Simulation summary

AsIn2N (P3m1)
functional: PBE
density of electronic states g(E) within roughly 0.2 eV on either side of the Fermi level: 0.199 states/eV per atom

CeCu2Ge2 (I4/mmm), +2.25% biaxial strain in the (001) plane
functional: LDA
remark: doubtful
density of electronic states g(E) within roughly 0.2 eV on either side of the Fermi level: 1.390 states/eV per atom
electron spin polarization in an energy window around E_F: 70.64 %

Sn2GePb5 (Pmm2), +3% biaxial strain in the (001) plane, other dimensions held
functional: PBEsol
density of electronic states g(E) within roughly 0.2 eV on either side of the Fermi level: 0.244 states/eV per atom
strain energy: 13.95 meV per atom
average in-plane stress (tensile positive): 1.992 GPa

MnVAs2Br2 (Pm)
functional: PBEsol
remark: doubtful
density of electronic states g(E) within roughly 0.2 eV on either side of the Fermi level: 0.422 states/eV per atom
electron spin polarization in an energy window around E_F: 7.59 %

Ni3Sb2Sn2 (C2/m), +1.5% uniaxial strain along [001]
functional: r2SCAN
density of electronic states g(E) within roughly 0.2 eV on either side of the Fermi level: 0.398 states/eV per atom
strain energy: 1.363 meV per atom
uniaxial stress σ (positive in tension): 1.532 GPa

InRu2Ti (P4/mmm)
functional: PBEsol
density of electronic states g(E) within roughly 0.2 eV on either side of the Fermi level: 0.727 states/eV per atom
Fermi velocity averaged over the Fermi surface: 3.065 10⁵ m/s

CoLa2Ni (R3m), at 6 GPa
functional: rev-vdW-DF2
density of electronic states g(E) within roughly 0.2 eV on either side of the Fermi level: 1.129 states/eV per atom

CGe4PbSi4 (R3m), at 2 GPa
functional: PBE
density of electronic states g(E) within roughly 0.2 eV on either side of the Fermi level: 0.234 states/eV per atom